According to HSE06 + transition-state theory with r²SCAN prefactors, hydrogen interstitial (H_i) in a-In-Sn-Zn-O with In:Sn:Zn = 4:1:1 (150-atom model no. 4) (remark: a learned potential made the glass; the activation energy is too high, to judge by measurements on In-Ga-Zn oxides) has an activation energy E_a for diffusion of the defect with charge +1 between 100 and 400 °C of 1.18 eV and a log₁₀(D₀ / cm² s⁻¹) for charge state +1, 100–400 °C of -1.2.
According to HSE06 + transition-state theory with r²SCAN prefactors, interstitial H in loosely packed, low-density amorphous InGaZnO4 (5.53 g/cm³) (168-atom model no. 2) (remark: a learned potential made the glass; the activation energy is too high, to judge by measurements) has an activation energy E_a for diffusion of the defect with charge +1 between 100 and 400 °C of 1.21 eV and a log₁₀(D₀ / cm² s⁻¹) for charge state +1, 100–400 °C of -2.1.
At the HSE06 + transition-state theory with r²SCAN prefactors level, interstitial H in amorphous In-Hf-Zn oxide (In:Hf:Zn = 3:1:2) (145-atom sample no. 2) (remark: a learned potential made the glass; the activation energy is too high, to judge by measurements on In-Ga-Zn oxides) shows an activation energy E_a for diffusion of the defect with charge +1 between 100 and 400 °C of 1.18 eV and a log₁₀(D₀ / cm² s⁻¹) for charge state +1, 100–400 °C of -0.6.
At the HSE06 (relaxed in HSE06) + transition-state theory with r²SCAN prefactors level, interstitial H in non-crystalline In-Sn oxide of metal ratio In:Sn = 5:1 (155-atom model no. 5) (remark: a learned potential made the glass; the activation energy is too high, to judge by measurements on In-Ga-Zn oxides) shows an activation energy E_a for diffusion of the defect with charge +1 between 100 and 400 °C of 1.17 eV and a log₁₀(D₀ / cm² s⁻¹) for charge state +1, 100–400 °C of -2.4.
According to HSE06 + transition-state theory with r²SCAN prefactors, hydrogen interstitial (H_i) in a-In-Ga-Sn-O with In:Ga:Sn = 4:1:1 (155-atom model no. 5) (remark: a learned potential made the glass; the activation energy is too high, to judge by measurements on In-Ga-Zn oxides) has an activation energy E_a for diffusion of the defect with charge +1 between 100 and 400 °C of 1.42 eV and a log₁₀(D₀ / cm² s⁻¹) for charge state +1, 100–400 °C of -1.1.
At the HSE06 (relaxed in HSE06) + transition-state theory with r²SCAN prefactors level, interstitial H in non-crystalline Ga-Zn oxide of metal ratio Ga:Zn = 5:1 (174-atom model no. 2) (remark: a learned potential made the glass; the activation energy is too high, to judge by measurements) shows an activation energy E_a for diffusion of the defect with charge +1 between 100 and 400 °C of 0.73 eV.